Computed values

WMoS3Se [P3m1], -0.8% biaxial strain in the (0001) plane by GW (G₀W₀@LDA) (remark: doubtful) → calculated band gap E_g 1.23 eV
HfTi3O8 [Immm], +2% uniaxial strain along [010] by MACE-MPA-0+D3(BJ) (machine-learned potential) → strain energy 5.125 meV atom⁻¹, σ_uniaxial (tensile > 0) 7.304 GPa
mercury sulfide (HgS) [P63mc], +1.5% biaxial strain in the (0001) plane by PBEsol+D3(BJ) → strain energy 3.167 meV atom⁻¹, average in-plane normal stress (+ tensile, − compressive) 1.416 GPa
Sr2RuNbO6 [P4/mmm] by SCAN (remark: doubtful) → DOS spin polarization near E_F -83.94 %